Task: estimate the r2SCAN result for LaCuGa6 in No. 123.
Answer: computed E_gap 0.0 eV

Q: What does SevenNet-0 (machine-learned potential) give for Mg2YNbO6 in No. 146 (remark: without LO-TO splitting)?
A: The ω_max(Γ) is 707 1/cm.

In experiments on LaPt5 (CaCu5 type, P6/mmm), the band gap is 0 eV (a metal, no gap).
Task: estimate the HISS result for LaPt5 in No. 65.
Answer: computed E_gap 0.0 eV

Q: What does optB86b-vdW give for TaVCo2Sb2 in No. 115?
A: The net magnetic moment μ is 0.3 μ_B/atom.